| Compound | Symmetry | Case | Theory | Result |
|---|---|---|---|---|
| Fe5Pd6Cu | Immm, #71 | - | DFT-r2SCAN | E_f -0.12 eV atom⁻¹ |
| La4IrSn | C2/c, #15 | 119Sn Mössbauer resonance | DFT-r2SCAN | Sn IS vs. CaSnO3 or SnO2 1.86 mm/s; Mössbauer quadrupole splitting of tin -0.43 mm/s; electric field gradient V_zz at Sn 5.11 ×10²¹ V/m²; EFG asymmetry (Sn) 0.16 |